InBP2 [R3m], (11-20) surface, 9.1 Å film by r2SCAN+SOC -> calculated band gap 0.43 eV
Mg4STe3 [P3m1, #156] by AM05 -> calculated maximum bandgap in the neighbourhood of the Fermi energy 1.916 eV, calculated E_LUMO − E_HOMO 1.916 eV